Crystal & Functional & Minimum adsorbate–surface F–Mo distance [Å] & Minimum adsorbate–surface Si–Mo distance [Å] & Intramolecular F–Si bond length of the adsorbed species [Å] \\
\hline
SiF2(ads) on Mo(111) & rev-vdW-DF2 & 2.28 & 2.52 & 1.75 \\